F-site O (OF) in FH2K3 (Immm, #71) (1 of 5 replaced) was studied in HISS, where its calculated occupied-unoccupied gap equals 3.075 eV, its cell spin magnetic moment equals 1 μB and its maximum spin magnetic moment on a single atom equals 0.951 μB.
Within PBE0, Mg-site In (InMg) (site 2 of 4) in ordered Mg0.875Zn0.125O (R-3m, #166) (In doping level: 14.3%) is found to have a calculated occupied-unoccupied gap of 0.000 eV.
Within GFN1-xTB (tight binding), neutral Cu at an interstitial site (Cu_i) in CGe7 (Imm2, #44) (calculated in a cell of 32 atoms) is found to have a calculated occupied-unoccupied gap of 0.000 eV.
S-site Pb (PbS) (site 3 of 3) in S3Ti (P2_1/m, #11) (1 of 24 replaced) was studied in TM (remark: doubtful: the moment doesn't fit the electron count, so bands are partly filled on this k-mesh), where its calculated occupied-unoccupied gap equals 0.000 eV.
Within HSE06, a neutral vacancy on the Sb sublattice (VSb) (site 6 of 8) in ordered In0.625Al0.375Sb (Cm, #8) (calculated in a cell of 48 atoms) is found to have a calculated occupied-unoccupied gap of 0.000 eV.
A neutral vacancy on the In sublattice (VIn) (site 2 of 7) in ordered In0.875Ga0.125As0.75Sb0.25 (Pm, #6) (calculated in a cell of 32 atoms) was studied in HSE06 (remark: doubtful: the moment doesn't fit the electron count, so bands are partly filled on this k-mesh), where its calculated occupied-unoccupied gap equals 0.000 eV, its cell spin magnetic moment equals 0.502 μB and its maximum spin magnetic moment on a single atom equals 0.122 μB.
Within BEEF-vdW, the neutral Co self-interstitial (Co_i) in CaCoOS (Cmc2_1, #36) (calculated in a cell of 32 atoms) (remark: doubtful: the moment doesn't fit the electron count, so bands are partly filled on this k-mesh) is found to have a calculated occupied-unoccupied gap of 0.000 eV.
Within SOGGA11, a neutral vacancy on the Si sublattice (VSi) (site 8 of 9) in ordered Ge2.5Si4.5C (Pm, #6) (calculated in a cell of 32 atoms) is found to have a calculated occupied-unoccupied gap of 0.000 eV.
Vanadium-site Zr (Zr_V) (site 1 of 2) in InO4V-I (1 of 4 replaced) was studied in MS1, where its calculated occupied-unoccupied gap equals 1.598 eV.
The neutral S self-interstitial (S_i) in NiO4S (Cmcm, #63) (calculated in a cell of 48 atoms) was studied in PBEsol (remark: not the ground state), where its calculated occupied-unoccupied gap equals 0.000 eV.
Au-site Ni (NiAu) in AuCu2S4Sb (I-42m, #121) (1 of 4 replaced) was studied in HSE06, where its calculated occupied-unoccupied gap equals 0.000 eV.
Within BEEF-vdW, a neutral vacancy on the In sublattice (VIn) in ordered In0.5Ga0.25Al0.25N (Amm2, #38) (calculated in a cell of 32 atoms) is found to have a calculated occupied-unoccupied gap of 0.000 eV.